DFT results

Task: estimate the ωB97X-D3(BJ) result for the gas-phase reaction MoH2Cp2 + Si(NH2)(OSiH3)3 → MoH(NHSi(OSiH3)3)Cp2 + H2 (second reactant: a molecular model of an amino group on oxide; surface modeled: silicon oxynitride).
Answer: newly formed Mo–N bond distance in product 1 2.10 angstrom, MBO of the newly formed Mo–N bond in product 1 0.75, q_Hirshfeld(Mo) in product 1 0.49 e, bond length d_H-H (new bond in product 2) 0.76 angstrom and order of the new H–H bond in the second reaction product from Mayer analysis 1.00